Simulation summary

HISS gives an O vacancy with added N near the interface of amorphous Al2O3 on bixbyite In2O3(001) (1.9 Å into the amorphous Al2O3 from interface 1) (remark: one site in one model; shallow levels aren't counted) a thermodynamically stable charge state q at E_F = E_v of bixbyite In2O3 of 3 e and a ground-state defect charge q for ε_F at the conduction-band minimum of In2O3 (bixbyite) of 0.00 e. RPBE//rev-vdW-DF2 gives CH3OH* + Br* → CH3O* + HBr* on Mo(110) predosed to 5.3 Br per nm² (1.12 nm² cell) (remark: not checked against measurements; the layer rearranges into a higher form than its reference, and a lower one may exist) a reaction energy for separately adsorbed reactants and products of 0.95 eV. rev-vdW-DF2 gives Ru(CH3NC(CH3)NCH2)(Me-amd) adsorbed on Ru/Si-terminated CsCl-type RuSi(110) (Me-amd: N,N'-dimethylacetamidinate) a sum of net atomic Bader charges over the adsorbate of -0.84 e, an adsorption-induced work function shift Δφ for a surface area of 1.7 nm² per adsorbate of -1.56 eV and a highest unscaled harmonic adsorbate frequency ω_max of 3056 cm⁻¹. optB88-vdW//r²SCAN+rVV10 predicts that the reaction O-H* + Hf(NMe2)4 → O-Hf(NMe2)3* + HNMe2 (Hf(NMe2)4 = tetrakis(dimethylamido)hafnium) at a full inhibitor layer of methanesulfonic acid (bound by MeSO3H + OH* → CH3SO3* + H2O; 4.2 per nm²) on a-HfO2 with an OH site density of 6.7 sites/nm² (1.19 nm² cell) (remark: not checked against measurements; a surface atom is drawn up, over an unknown barrier; one patch of a glass that a learned potential made; other bonds change too) has a ΔE_r for forming the adsorbed products from the non-interacting reactants of -1.43 eV and an overall reaction energy, separated reactants to separated products of -0.53 eV. r²SCAN ΔSCF gives a Zn atom (with a share of the trapped electrons; neighbours O at 1.94, 2.04 and 2.42 Å; nearest metal Ga at 2.49 Å; 1.68 Å from the defect) at an O vacancy (charge 0; the missing O was bonded to 1 Ga and 2 Zn; nearest metals Zn at 1.7 Å, Ga at 1.9 Å, Zn at 2.5 Å, Zn at 3.3 Å and Ga at 3.8 Å) in amorphous InGaZnO4 of low density (5.53 g/cm³) (remark: not checked against measurements; a learned potential made the glass; it may ionize in a larger cell) a Zn 2p binding energy relative to the average for zinc in the defect-free film of -0.34 eV. ωB97M-V//ωB97X-D3(BJ) predicts that O⁻ formation from gas-phase POI2⁻ by neutral loss of PI2 (remark: not checked against measurements) has a dissociation energy at 0 K of 7.21 eV. r²SCAN+rVV10 gives dicobalt hexacarbonyl tert-butylacetylene adsorbed on Ge(100)-(2×1), with one H on each dimer atom (coverage 0.78 per nm², intact) a shortest nonbonded distance from Co of the adsorbed species to H of the substrate surface of 3.15 Å. HISS predicts that oxygen vacancy near the a-SiO2/a-InGaZnO4 interface (2.2 Å into the amorphous InGaZnO4 from interface 1) (remark: one site in one model; one charge is only metastable; the glass itself may hold the carrier; a lower structure may be missing; the same calculation in HSE06 missed its lab check) has a trap energy E_T − E_V for the +2/+1 transition, with respect to the a-InGaZnO4 valence band of 3.95 eV. harmonic transition-state theory on RPBE//rev-vdW-DF2 gives the elementary step SiH3SiH2SiH2* + * → SiH2SiH2* + SiH3* on tetragonal WSi2(112) with Si termination a lg(k_fwd/s⁻¹) at 200 °C of 4.3, a lg(k_fwd/s⁻¹) at 300 °C of 5.7, a lg(k_fwd/s⁻¹) at 400 °C of 6.8 and a log10 k_b (s⁻¹ per site, unit coverages) at 300 °C of -3.1. DFT-r2SCAN gives an O atom (bonded to 1 Ga and 2 Zn; to 1 In, 1 Ga and 2 Zn without the defect; 2.88 Å from the defect) at an O vacancy holding one H (charge -1; as H on metal; the missing O was bonded to 2 In and 2 Zn; nearest metals In at 1.7 Å, Zn at 1.9 Å, Zn at 2.0 Å, Zn at 2.6 Å and Zn at 3.3 Å) in a-InGaZnO (In:Ga:Zn = 1:1:2) (remark: such values missed their lab check; a learned potential made the glass; it may ionize in a larger cell; metals trap two of the electrons, and in HSE06 such forms are almost never as stable as charge +1; includes a lasting rearrangement of the glass) a ¹⁷O quadrupolar coupling constant C_Q of -3.75 MHz and a quadrupolar asymmetry parameter η_Q of 0.61. DFT-r2SCAN gives an O atom (bonded to 2 In and 1 Zn; 3.28 Å from the defect) at interstitial H (charge +1; as a hydroxyl; nearest metals Ga at 2.6 Å, In at 2.6 Å, In at 2.6 Å, In at 3.0 Å and Zn at 3.2 Å) in a-InGaZnO (In:Ga:Zn = 3:1:1) (remark: not checked against measurements; a learned potential made the glass; without the cell's charged background, about 0.2 eV higher per unit of positive charge; with the core hole its sign may differ) an initial-state ΔBE(O 1s) vs. the O mean in the defect-free film of -0.04 eV and an initial-state O 1s core-level binding energy shift relative to the same atom in the defect-free structure of 0.09 eV. rev-vdW-DF2 predicts that polar α-In2Se3-type monolayer In2S3 covered with a monolayer of SnSe2 (1×1 on 1×1 cells, the polar layer strained to fit, the polar layer's dipole away from SnSe2, which lies on its sixfold side) (remark: not checked against measurements) has a valence band edge E_v of SnSe2 referenced to the vacuum level beneath the polar layer of -4.814 eV, a conduction band edge difference (SnSe2 minus polar layer) of 0.423 eV and a vacuum-aligned CBM of SnSe2 (vacuum reference below the polar layer) of -4.083 eV. PBE0-D3(BJ)//ωB97X-D3(BJ) predicts that the gas-phase EI fragmentation pathway W(CO)4 + e⁻ → [W(CO)3]⁺ + CO + 2e⁻ (remark: not checked against measurements) has a thermochemical threshold at 0 K of 10.14 eV. ωB97M-V//ωB97X-D3(BJ) gives the gas-phase dissociation TiCpMe3⁻ → TiMe3 + Cp⁻ (remark: not checked against measurements) a dissociation energy at 0 K of 2.66 eV. r²SCAN+rVV10 gives a surface O atom (bonded to 2 Zr, and to Hf of the adsorbate; 0.3 Å below the adsorbate-free surface's top heavy atom) beside the adsorbed product of the step O-H* + HfCl4 → O-HfCl3* + HCl on hydroxylated monoclinic ZrO2(-111), with 4.5 bridging OH per nm² (coverage 0.75 per nm²) (remark: the product may have lower forms) a shortest O-Zr bond distance of 2.14 Å, a maximum O–Zr bond length of 2.28 Å and an O(surface)-Hf(adsorbate) bond distance of 2.00 Å. DFT-HSE06 predicts that the Ni_i defect in cubic CaF2 (Fm-3m) (remark: a lower state may be missing; this method missed its lab check on levels) has a zero-phonon line for electron capture in charge state +2 of 4.73 eV, a lattice relaxation energy for electron capture by the +2 charge state of 2.12 eV, an average phonon energy for electron capture in charge state +2 of 48 meV, a Huang–Rhys factor (lower bound) for electron capture in the +2 charge state of 43.8, a classical CC-diagram barrier to nonradiative electron trapping by a defect of charge +2 of 0.81 eV and a luminescence band maximum for radiative capture of an electron by the defect with charge +2 of 2.61 eV. DD-PBE0 on HSE06 geometries gives the O_N defect in beta-Si3N4 (P63/m) (charge -2, spin 1/2, on the N site with 3 Si at a mean 1.74 Å, about C1 symmetry, nucleus: Si with 1 O at 1.68 Å and 3 N at 1.79 to 1.83 Å, 2.92 Å from the atom with the most spin) (remark: this charge is never the stable one) a net spin within the atom's Voronoi cell of 0.172 electrons. r²SCAN+rVV10 predicts that the reaction Ru(tmm)(CO)3 → Ru(tmm)(CO)2* + CO (Ru(tmm)(CO)3 = tricarbonyl(trimethylenemethane)ruthenium) on (101) surface of α-cristobalite SiO2 with an areal chlorine density of 4.9 nm⁻² (1.63 nm² cell) (remark: this method missed its lab check on barriers) has an E_a from the adsorbed state of 1.87 eV and an E_TS − E(separated reactants) of 1.39 eV. r²SCAN+rVV10//rev-vdW-DF2 predicts that the elementary step CH3CH2OH* → CH3CH2O* + H* on Ru(0001) precovered with 1.9 cyclopentadienyl groups per nm² (1.59 nm² cell) (remark: the same calculation in rev-vdW-DF2 missed its lab check on clean surfaces' barriers; the clean surface's cell may differ in width) has a TS energy shift, covered minus clean surface, gas-referenced of -0.03 eV. DFT-PBEsol predicts that interstitial As in α-Al2O3 (R-3c) (in the lowest form on its migration path) (remark: not checked against measurements) has a lowest eigenvalue of the elastic dipole tensor in charge state -1, with the Fermi level at the VBM (positive for lattice expansion) of 19.7 eV, an elastic dipole P_mid (intermediate eigenvalue, positive for outward expansion of the crystal), charge -1, E_F = VBM of 47.6 eV and a maximum principal elastic dipole, charge -1, E_F − E_VBM = 0 (positive for expansion) of 55.7 eV. HSE06 on r²SCAN geometries predicts that an In atom (bonded to 5 O at 2.08 to 2.35 Å) in In2O3 with an amorphous structure (defect-free, quenched sample 3) (remark: such values missed their lab check, which had only other elements; a learned potential made the glass) has a ¹¹⁵In nuclear quadrupole coupling constant (C_Q) of -216 MHz. DD-PBE0 on r²SCAN+rVV10 geometries gives rutile-type TiO2 with 6 Ge substituted for Ti per 8 formula units (one quasi-random cell, stress-free, space group Imm2) (remark: not checked against measurements) a calculated bandgap of 3.84 eV. r²SCAN+rVV10 predicts that one Ti atom on free-standing graphene with a divacancy whose 4 rim atoms are replaced by N and O in turn (where it lands) has a Bader partial charge of titanium of 1.44 e, a Hirshfeld-partitioned spin magnetization on Ti of 1.77 Bohr magnetons, a total magnetic moment of 2 Bohr magnetons, a minimum Ti–N distance of 2.04 Å and a minimum Ti–O distance of 2.05 Å. DFT-HSE06 predicts that rhombohedral Ni2LaSi (R-3m) (remark: not checked against measurements) has a S_F, summed over both spins of 26.0 Å⁻², a Fermi velocity averaged over the Fermi surface of 7.30 ×10⁵ m/s and a density of states at the Fermi level of 0.441 states/(eV atom).